Computed values

[DFT (r2SCAN)] Er3CoGaS7 in P63 (remark: 4f levels left out): energy above the hull (EAH) = 37 meV/atom, mass per unit volume = 5.92 g/cm^3, μ_net without 4f moments = 0.00 μB per formula unit